DFT results

Formula	Space group	System	experimental value	Functional	Remark	Result
LuCaNaH₆	P6̄	-1.5% biaxial strain in the (0001) plane, other dimensions held	-	AK13	-	one-third of the trace of the high-frequency dielectric tensor 3.404; isotropically averaged refractive index n(λ → ∞) 1.845; n_e − n_o 0.069
Si5C3Ge2	I-4m2	+1.6% biaxial strain in the (001) plane	-	HSE	-	theoretical band gap 0.00 eV
Na3WO3F3	R3	+2.4% uniaxial strain along [0001], other dimensions held	-	r²SCAN	-	lowest Γ-point phonon frequency excluding acoustic modes (imaginary reported as negative) 128.2 cm^-1; one-third of the trace of the high-frequency dielectric tensor 2.365; isotropically averaged refractive index n(λ → ∞) 1.538; n_e − n_o -0.080
In3GaGe4O14	R-3m	-	-	MACE-MPA-0 (machine-learned potential)	-	atomic volume 10.7 Å³/atom
gallium sesquioxide	R3m	-	Ga2O3 (β, monoclinic, C2/m): formation enthalpy = -1089.1 kJ/mol	LDA	doubtful: it includes the strain energy of another functional's geometry	ΔE_f -2.08 eV per atom
ordered Sr₀.₅Ca₁.₅Ag₃In	R3m	-	-	r²SCAN	without LO-TO splitting	maximum zone-center phonon frequency (no LO-TO splitting) 173 cm^-1
ordered Mg₀.₂Zn₀.₄Cd₀.₄Te	P1	-	-	HSE	doubtful: it includes the strain energy of another functional's geometry	enthalpy of mixing ΔH_mix from the I4̄ end members MgZn₄Te₅ and MgCd₄Te₅ 2.820 meV per atom
Mn2CoZn	P4mm	-	-	LDA	-	N(E) within ~0.2 eV of E_F 1.345 states/eV per atom; ⟨v_F⟩ 1.501 10⁵ m/s; spin polarization ratio near the Fermi energy -18.17 %; maximum spin magnetic moment on a single atom 3.571 μ_B
Au₃Hf₂Mg	P4/mmm	at 10 GPa	-	r²SCAN	-	volume change -6.956 %
ordered Sr₀.₅Ca₀.₅AgP	P3̄m1	-	-	PET-MAD-S 1.6 (machine-learned potential)	-	atomic volume 22.0 Å³/atom
Pb₂BeMgP₄	I4̄	-	-	PET-OMAD-S (machine-learned potential)	-	ΔE_f 0.00 eV per atom
CaO2	C2/c	-4.5% biaxial strain in the (001) plane	-	GW (G₀W₀@r2SCAN)	-	theoretical minimum direct band gap 6.209 eV
TaLaN₂O	Ima2	-	-	MACE-MPA-0 (machine-learned potential)	without LO-TO splitting	maximum zone-center phonon frequency (no LO-TO splitting) 900 cm^-1
AgSrO₂	P4/mmm	-	-	LDA	without LO-TO splitting	maximum zone-center phonon frequency (no LO-TO splitting) 596 cm^-1
Mn₃TaGe₂C₂	P3m1	-	-	BEEF-vdW	-	ΔE_f -0.16 eV per atom
InGa3AlAs5	R3m	-	-	r²SCAN	without LO-TO splitting	maximum zone-center phonon frequency (no LO-TO splitting) 372 cm^-1